Simulation summary

Formula  Space group  Theory  Net magnetic moment [μB per atom]
Fe₂Pd₈Pt  C2/m  DFT (r2SCAN)  0.88